First-principles data

Crystal	Method	Remark	co-reactant-assisted TS energy on oxide [eV]
HF + O=C(O)C(Cl)(Cl)Cl (235 °C, 20000 Pa)	B3LYP-D3(BJ)	the pressure is the additive's, beside 1,000 Pa of HF	0.22
HF + HCOOH (T = 250 °C, p = 10000 Pa)	B3LYP-D3(BJ)	the pressure is the additive's, beside 1,000 Pa of HF	0.23